DFT results

1. Ti4SnSb2 (I-42d): r2SCAN Ti-3d N(EF) per eV per Ti atom 0.70, Sn-5s N(EF) per eV per Sn atom 0.006, Sn-5p N(EF) per eV per Sn atom 0.088, Sb-5s N(EF) per eV per Sb atom 0.006, Sb-5p N(EF) per eV per Sb atom 0.065
2. Mg2MnTaN4 (P2/m): r2SCAN Mn-3d N(EF) per eV per Mn atom 0.46, Ta-5d N(EF) per eV per Ta atom 0.29, N-2p N(EF) per eV per N atom 0.11
3. ScZr2Zn2 (Cmcm): r2SCAN Sc-3d N(EF) per eV per Sc atom 0.86, Zr-4d N(EF) per eV per Zr atom 0.90, Zn-3d N(EF) per eV per Zn atom 0.013
4. Mn2PtAuSb2 (R3m): r2SCAN Mn-3d N(EF) per eV per Mn atom 0.10, Pt-5d N(EF) per eV per Pt atom 0.12, Au-5d N(EF) per eV per Au atom 0.043, Sb-5s N(EF) per eV per Sb atom 0.017, Sb-5p N(EF) per eV per Sb atom 0.29
5. Ra4LuMn3O12 (R-3m): r²SCAN+U Ra-6d N(EF) per eV per Ra atom 0.042, Lu-5d N(EF) per eV per Lu atom 0.038, Lu-4f N(EF) per eV per Lu atom 0.18, Mn-3d N(EF) per eV per Mn atom 0.52, O-2p N(EF) per eV per O atom 0.65
6. Nd12Re5C15 (P-62m): r2SCAN Nd-5d N(EF) per eV per Nd atom 0.32, Re-5d N(EF) per eV per Re atom 0.22, C-2p N(EF) per eV per C atom 0.078
7. La2RhPd (Amm2): r2SCAN La-5d N(EF) per eV per La atom 0.70, La-4f N(EF) per eV per La atom 0.066, Rh-4d N(EF) per eV per Rh atom 0.17, Pd-4d N(EF) per eV per Pd atom 0.074
8. Ba7CuAu4 (Cm): r2SCAN Ba-5d N(EF) per eV per Ba atom 0.73, Cu-3d N(EF) per eV per Cu atom 0.028, Au-5d N(EF) per eV per Au atom 0.023
9. MgAg5Ga (P4/mmm): r2SCAN Ag-4d N(EF) per eV per Ag atom 0.047, Ga-4s N(EF) per eV per Ga atom 0.11, Ga-4p N(EF) per eV per Ga atom 0.57
10. VIr (Cmmm): r2SCAN V-3d N(EF) per eV per V atom 0.50, Ir-5d N(EF) per eV per Ir atom 0.14
11. PdSn (Pnma): r2SCAN Pd-4d N(EF) per eV per Pd atom 0.14, Sn-5s N(EF) per eV per Sn atom 0.069, Sn-5p N(EF) per eV per Sn atom 0.25
12. RhIrPt2 (P4mm): r2SCAN Rh-4d N(EF) per eV per Rh atom 1.43, Ir-5d N(EF) per eV per Ir atom 1.27, Pt-5d N(EF) per eV per Pt atom 0.89
13. VIrGa (P-62m): r2SCAN V-3d N(EF) per eV per V atom 0.62, Ir-5d N(EF) per eV per Ir atom 0.17, Ga-4s N(EF) per eV per Ga atom 0.005, Ga-4p N(EF) per eV per Ga atom 0.11
14. Ti6GaSn2 (P-62m): r2SCAN Ti-3d N(EF) per eV per Ti atom 0.95, Ga-4s N(EF) per eV per Ga atom 0.007, Ga-4p N(EF) per eV per Ga atom 0.073, Sn-5s N(EF) per eV per Sn atom 0.006, Sn-5p N(EF) per eV per Sn atom 0.10
15. Y2AuAl2 (C2/m): r2SCAN Y-4d N(EF) per eV per Y atom 0.76, Au-5d N(EF) per eV per Au atom 0.084, Al-3p N(EF) per eV per Al atom 0.34
16. ordered SrPt2Sb1.5As0.5 (P-4m2): r2SCAN Sr-4d N(EF) per eV per Sr atom 0.36, Pt-5d N(EF) per eV per Pt atom 0.36, Sb-5s N(EF) per eV per Sb atom 0.061, Sb-5p N(EF) per eV per Sb atom 0.46, As-4s N(EF) per eV per As atom 0.066, As-4p N(EF) per eV per As atom 0.47